crystal, space group, system, functional, remark, result
"hydroxylated monoclinic HfO₂(1̄11), with 2.3 terminal OH and 2.3 bridging OH per nm²", -, "reaction O-SiH(NMe2)2* + H2O → O-SiH(NMe2)(OH)* + HNMe2 (co-reactant's ligand exchange; following O-H* + SiH(NMe2)3 → O-SiH(NMe2)2* + HNMe2; the grafted Si is bonded to one O of the surface), simulation cell of area 1.31 nm²", HSE06-D3(BJ)//r2SCAN+rVV10, not checked against measurements; the by-product is still bonded, "reaction energy ΔE_r before product desorption, referenced to the separated reactants -0.88 eV"
AlN, -, "complex formed by a Hf-on-Al substitution and a missing Al atom, charge -1, spin 1/2, about C1 symmetry, nucleus: Hf with 5 N at 1.93 to 2.54 Å, part of the defect, 4.3 Å from the atom with the most spin", PBEsol on HSE06 geometries, the isotropic part lacks core polarization, isotropic hyperfine coupling constant of ¹⁷⁷Hf -0.22 MHz; ¹⁷⁷Hf anisotropic hyperfine parameter b (A∥ = a + 2b) 0.11 MHz
(101) surface of α-cristobalite SiO₂ with a single-silanol density of 4.9 nm⁻², -, "C atom (in a molecule with no bond to the surface; bonded to 3 C and Ru; one of 3 alike) of intact adsorbed (2,4-dimethylpentadienyl)(ethylcyclopentadienyl)ruthenium, θ = 0.61 nm⁻²", HSE06 ΔSCF on r2SCAN+rVV10 geometries, not checked against measurements, "core-level C 1s binding-energy shift (relative to C bonded to 3 C and Ru in gaseous Ru(EtCp)(dmpd), a mean over 3 such atoms) 0.25 eV"
Si, -, "complex formed by a substitutional Se dopant and a substitutional Te dopant, charge +1, spin 1/2, about C3v symmetry, nucleus: Si with 4 Si at 2.35 to 2.36 Å, 3.68 Å from the atom with the most spin, mean of 6 alike", r2SCAN on HSE06 geometries, probably depends on the cell's size; sensitive to the k-mesh; the isotropic part lacks core polarization, ²⁹Si isotropic hyperfine coupling constant -14.4 MHz; anisotropic ²⁹Si hyperfine constant b (A∥ = a + 2b) -0.71 MHz
"Ge(100)-p(2×2) (clean, buckled dimers)", -, "Si atom (bonded to 3 H and N) of intact adsorbed SiH3(NiPr2), θ = 0.78 nm⁻²", PBEsol ΔSCF on r2SCAN+rVV10 geometries, not checked against measurements, Si 2p3/2 CLS (reference: Si bonded to 3 H and N in SiH₃(NiPr₂) gas) -0.51 eV
InGaZnO₄, P2/m, "Au-on-Ga substitution, Ga and Zn ordered in rows, charge -1, spin 1/2, about Cs symmetry, nucleus: O with 1 Ga at 1.91 Å, 2 Zn at 2.03 Å and 1 Au at 2.14 Å, 2.14 Å from the atom with the most spin", r2SCAN on HSE06 geometries, -, electric quadrupole interaction constant eQV_zz/h of O-17 -1.98 MHz; site spin magnetisation (Voronoi-cell integration) 0.111 electrons
amorphous Ga-Zn oxide (Ga:Zn = 2:1), -, "O atom (bonded to 2 Ga and 1 Zn at 1.82 to 2.02 Å), defect-free, quenched sample 3", HSE06 on r2SCAN geometries, such values missed their lab check; a learned potential made the glass, electric quadrupole coupling constant C_Q of the O-17 nucleus 4.25 MHz